According to DFT-PBEsol, the band of the C-C stretch of CH3 bonded to C (mixed with the N-C stretch of CH2 bonded to C and N; N-C stretch of CH3 bonded to N; the 2nd highest in wavenumber of 3 such; one mode per cell) at the reacting site after the step Hf(NEtMe)4 → Hf(NEtMe)3* + NEtMe* on bare Si(100), with buckled dimers (p(2×2)) (1.2 nm² cell) (remark: not checked against measurements; the product may have lower forms; rough, from few k-points) has an in-plane IR intensity per cell (x + y) of 26 km/mol. At the r²SCAN+rVV10 level, the band of the antisymmetric Mo-Cl stretch of Cl bonded to Mo (one mode per cell) at the reacting site after the step O-MoCl4* + AlMe3 → O-MoMeCl3* + AlMe2Cl (earlier: MoCl5 binds at O-H and loses Cl as HCl) on hydroxylated α-cristobalite SiO2(101) (single silanols, 4.9 OH/nm²) (1.6 nm² surface cell) (remark: not checked against measurements; the product may have lower forms; less sure, as it couples to atoms that were held) shows an IR intensity per cell with the field normal to the surface of 2.8 km/mol. At the rev-vdW-DF2 level, the band of the scissor of CH2 bonded to two C (one mode per cell) at the reacting site after the step N-H* + Ru(EtCp)(dmpd) → N-Ru(EtCp)* + Hdmpd (dmpd = 2,4-dimethylpentadienyl) on β-Si3N4(0001) with NH2 and NH coverages of 6.0 and 6.0 nm⁻² (1.5 nm² surface cell) (remark: not checked against measurements; the product may have lower forms) shows an IR intensity per cell with the field normal to the surface of 0.3 km/mol. At the r²SCAN+rVV10 level, the band of the O-H stretch of OH bonded to Hf (one mode per cell) at the reacting site before the step OH* + MeSO3H → O3SMe* + H2O on hydroxylated monoclinic HfO2(-111), with 2.3 terminal OH and 2.3 bridging OH per nm² (1.3 nm² cell) (remark: not checked against measurements) shows an IR intensity per cell with the field normal to the surface of 13 km/mol. According to rev-vdW-DF2, the band of the rock of CH2 bonded to C and Ru (mixed with the rock of CH3 bonded to C; C-C stretch of CH3 bonded to C; the higher in wavenumber of 2 such; one mode per cell) at the reacting site after the step Ru(dmbd)(CO)3 → Ru(dmbd)(CO)2* + CO* (dmbd = 2,3-dimethylbutadiene) on Mo(110) (clean) (1.1 nm² surface cell) (remark: not checked against measurements; the product may have lower forms) has an IR intensity per cell with the field normal to the surface of 0.1 km/mol. At the rev-vdW-DF2 level, the band of the bend of OH bonded to three Al (the highest in wavenumber of 4 such; 3 modes per cell) at the reacting site after the step O-H* + HfCl4 → O-HfCl3* + HCl on hydroxylated α-Al2O3(1-102) slab bearing 4.1 terminal and 4.1 bridged OH per square nanometer of surface (1.2 nm² surface cell) (remark: not checked against measurements; the product may have lower forms) shows an IR intensity per cell with the field normal to the surface of 23 km/mol. According to DFT-PBEsol, the band of the C-C stretch of CH bonded to two C and Ru (mixed with the skeletal bend at Ru bonded to two C and 9 Ru; bend of CH bonded to two C and Ru; the 3rd highest in wavenumber of 4 such; one mode per cell) at the reacting site after the step C5H5* → C5H4* + H* (earlier: Cp is adsorbed alone) on Ru(0001) (clean) (1.0 nm² surface cell) (remark: not checked against measurements; the product may have lower forms) has an IR intensity per cell with the field normal to the surface of 0.8 km/mol. According to DFT-PBEsol, the band of the antisymmetric Mo-O stretch of O bonded to Ga and Mo (one mode per cell) at the reacting site after the step MoO2Cl2 → MoO2Cl* + Cl* on bare GaAs(110) surface with no adsorbates (1.4 nm² surface cell) (remark: not checked against measurements; the product may have lower forms; rough, from few k-points) has an in-plane IR intensity per cell (x + y) of 400 km/mol.